Computed values

Ba2Au3Zn4Sn in C222, neutral Zn-on-Au antisite defect (4-fold site), 30-atom cell by HSE06 -> density of states within about 0.4 eV of the Fermi level 0.405 states/eV per atom
MgY2ScC in P4/mmm by WC -> density of states within about 0.4 eV of the Fermi level 0.937 states/eV per atom
HfTiZn2 in Fm-3m, neutral Zn vacancy, 32-atom cell, from the pure elements by r²SCAN+SOC -> formation energy 1.96 eV
Sr2HgP2 in Cmc2_1 by LDA (remark: doubtful: it includes the strain energy of another functional's geometry) -> formation energy -0.92 eV per atom
beta-Al2TiO5 in Cmcm, Ca on the Ti site, 1 in 6 by vdW-DF2 -> calculated widest gap near the Fermi level 2.583 eV, calculated gap between filled and empty levels 2.583 eV
TiMo4 in R-3m, (0001) surface, 13.6 Å film by r2SCAN -> mean distance to the nearest neighbour 2.614 Å, distance between the film's outermost nuclei 12.18 Å, shortest distance between two atoms 2.458 Å
Hf2CrSi2 in P4/mbm by HSE06 -> calculated band gap 0.00 eV
FeOBr in P2/c, neutral Br interstitial, 24-atom cell by SOGGA11 (remark: doubtful) -> largest spin moment on one atom 3.629 μB
Ti2Si3 in P6_3/mmc, neutral vacancy on the Si sublattice (7-fold site), 40-atom cell, Si-rich by mBEEF (remark: doubtful: it includes the strain energy of another functional's geometry) -> formation energy 2.25 eV
TiTa2Ru4Al in P4/mmm by r²SCAN+SOC -> calculated band gap 0.00 eV
FeZnSnO4 in Imma, neutral H interstitial, 28-atom cell by PBEsol+DMFT -> largest lasting moment of a d shell in the paramagnet 3.865 μB, largest instantaneous moment of a d shell 3.886 μB
Rb2CuVS4 in Fddd by r2SCAN -> calculated widest gap near the Fermi level 1.455 eV, calculated gap between filled and empty levels 1.455 eV
FeGaGe in Fddd, (010) surface, 6.4 Å film by HSE12s -> calculated band gap 0.00 eV
Ta5Al3 in Fmmm, neutral vacancy on the Al sublattice (9-fold site), 32-atom cell, Al-rich by r2SCAN -> formation energy 2.75 eV
ZrCoGe in Pnma, (010) surface, 3.9 Å film by PBEsol -> density of states within about 0.2 eV of the Fermi level 1.024 states/eV per atom
Sr2SnO4 in Cmce, vanadium on the Sn site, 1 in 4 by r2SCAN -> net spin moment of the cell 1 μB, largest spin moment on one atom 0.851 μB